Simulation summary

Task: estimate the r2SCAN+rVV10 result for Hf(NEtMe)4 adsorbed on fluorinated bixbyite Y2O3(111), with 3.1 bridging F per nm² (intact molecule, surface coverage 0.52 nm^-2).
Answer: shortest bond from adsorbate N to surface Y 2.58 Å, shortest bond from adsorbate Hf to surface O 2.18 Å, largest change in Hf-N bond length on adsorption 0.129 Å, largest change in C-N bond length on adsorption 0.026 Å and largest change in C-C bond length on adsorption -0.011 Å